First-principles data

| crystal | case | functional | remark | result |
|---|---|---|---|---|
| reaction [AuCl(H$_{2}$O)](aq) ⇌ [AuCl(OH)]⁻(aq) + H⁺(aq) | - | PBE0-D3(BJ)/SMD//B3LYP-D4 with 12 explicit outer waters | the same calculation in ωB97M-V/SMD missed its lab check; the method's mean absolute error on like measurements is 2.2 log units | pKa at 25 °C 5.8 |
| dissociation of C$_{2}$H$_{6}$O$_{2}$ into H⁺ and C$_{2}$H$_{5}$O$_{2}$⁻ in aqueous solution | ligand, in any protonation state: ethylene glycol | LC-ωPBE-D3(BJ)/SMD//B3LYP-D4 with no outer waters and a literature proton hydration energy | the same calculation in ωB97M-V/SMD missed its lab check; the method's mean absolute error on like measurements is 3.8 log units | pKa at 25 °C 25.1 |
| reaction [ZnF$_{2}$(H$_{2}$O)$_{4}$] ⇌ [ZnF$_{2}$(OH)(H$_{2}$O)]⁻ + 2 H$_{2}$O + H⁺ in aqueous solution | - | r2SCAN-D4/SMD//B3LYP-D4 with 12 explicit outer waters | the same calculation in ωB97M-V/SMD missed its lab check; the method's mean absolute error on like measurements is 2.6 log units | pKa at 25 °C 9.3 |
| aqueous-phase deprotonation reaction [Mg(NH$_{3}$)(H$_{2}$O)$_{5}$]²⁺ → [Mg(NH$_{3}$)(OH)(H$_{2}$O)$_{4}$]⁺ + H⁺ | - | PBE0-D3(BJ)/SMD//B3LYP-D4 with no outer waters and a literature proton hydration energy | the same calculation in ωB97M-V/SMD missed its lab check; the method's mean absolute error on like measurements is 4.1 log units | pKa at 25 °C 13.4 |
| aqueous equilibrium [CeF5]²⁻ + H2O ⇌ [CeF5(OH)]³⁻ + H⁺ | - | LC-ωPBE-D3(BJ)/SMD//B3LYP-D4 with no outer waters and a literature proton hydration energy | the same calculation in ωB97M-V/SMD missed its lab check; the method's mean absolute error on like measurements is 4.1 log units | pKa at 25 °C 22.2 |
| the aqueous equilibrium [Pd(C2H3N3)(H2O)3]²⁺ ⇌ [Pd(C2H3N3)(OH)(H2O)2]⁺ + H⁺ | ligand, in any protonation state: 1,2,4-triazole | r2SCAN-D4/SMD//B3LYP-D4 with 12 explicit outer waters | the same calculation in ωB97M-V/SMD missed its lab check; the method's mean absolute error on like measurements is 2.6 log units | pKa at 25 °C 3.1 |
| the aqueous equilibrium [SeO(OH)2] ⇌ [SeO2(OH)]⁻ + H⁺ | - | PBE0-D3(BJ)/SMD//B3LYP-D4 with no outer waters and a literature proton hydration energy | the same calculation in ωB97M-V/SMD missed its lab check; the method's mean absolute error on like measurements is 4.1 log units | pKa at 25 °C 5.9 |
| aqueous-phase deprotonation reaction [Cu(C$_{2}$H$_{8}$N$_{2}$)(H$_{2}$O)$_{3}$]²⁺ → [Cu(C$_{2}$H$_{8}$N$_{2}$)(OH)(H$_{2}$O)$_{2}$]⁺ + H⁺ | ligand, in any protonation state: ethylenediamine | ωB97M-V/SMD//B3LYP-D4 with 12 explicit outer waters | this method missed its lab check; the method's mean absolute error on like measurements is 1.6 log units | pKa at 25 °C 6.7; standard Gibbs energy of reaction at 25 °C 38.5 kJ/mol |